DFT results

When an O atom (bonded to 1 In and 2 Ga; 2.96 Å from the defect) at an O vacancy holding two H (charge 0; as two H on metals; the missing O was bonded to 1 In, 2 Ga and 1 Zn; nearest metals Zn at 1.9 Å, Ga at 2.0 Å, In at 2.2 Å, Ga at 3.0 Å and Ga at 3.2 Å) in amorphous 1:2:1 indium-gallium-zinc oxide is calculated with r2SCAN (remark: not checked against measurements; a learned potential made the glass; includes a lasting rearrangement of the glass; with the core hole its sign may differ), the initial-state O 1s binding-energy shift (relative to its element's mean in the defect-free film) is -0.01 eV and the initial-state O 1s binding-energy shift (relative to the same atom without the defect) is -0.17 eV.
When an O atom (bonded to 1 In, 1 Ga and 2 Zn; 3.96 Å from the defect) at interstitial H (charge -1; as a hydroxyl; nearest metals Ga at 2.5 Å, Zn at 2.7 Å, In at 2.8 Å, In at 3.1 Å and In at 3.1 Å) in amorphous InGaZnO4 of low density (4.75 g/cm³) is calculated with r2SCAN (remark: not checked against measurements; a learned potential made the glass; metals trap two of the electrons, and in HSE06 such forms are almost never as stable as charge +1; includes a lasting rearrangement of the glass; without the cell's charged background, about 0.2 eV higher per unit of positive charge; with the core hole its sign may differ), the initial-state O 1s binding-energy shift (relative to its element's mean in the defect-free film) is 0.50 eV and the initial-state O 1s binding-energy shift (relative to the same atom without the defect) is 0.38 eV.
We ran r2SCAN on an O atom (bonded to 1 In, 1 Ga and 2 Zn; 2.26 Å from the defect) at an O vacancy (charge +2; the missing O was bonded to 3 In; nearest metals In at 2.2 Å, In at 2.5 Å, Ga at 2.7 Å, Zn at 2.7 Å and Zn at 2.8 Å) in amorphous 2:1:1 indium-gallium-zinc oxide (remark: not checked against measurements; a learned potential made the glass; includes a lasting rearrangement of the glass; without the cell's charged background, about 0.2 eV higher per unit of positive charge; with the core hole its sign may differ) and found that its initial-state O 1s binding-energy shift (relative to its element's mean in the defect-free film) is 0.39 eV and its initial-state O 1s binding-energy shift (relative to the same atom without the defect) is 0.49 eV.
When an O atom (bonded to 1 In and 2 Ga; 3.82 Å from the defect) at interstitial H (charge +1; as a hydroxyl; nearest metals Ga at 2.4 Å, Ga at 2.4 Å, Ga at 2.7 Å, Ga at 2.8 Å and Ga at 3.0 Å) in In-Ga-O in the amorphous phase (In:Ga at. ratio 1:2) is calculated with r2SCAN (remark: not checked against measurements; a learned potential made the glass; includes a lasting rearrangement of the glass; without the cell's charged background, about 0.2 eV higher per unit of positive charge; with the core hole its sign may differ), the initial-state O 1s binding-energy shift (relative to its element's mean in the defect-free film) is -0.09 eV and the initial-state O 1s binding-energy shift (relative to the same atom without the defect) is -0.06 eV.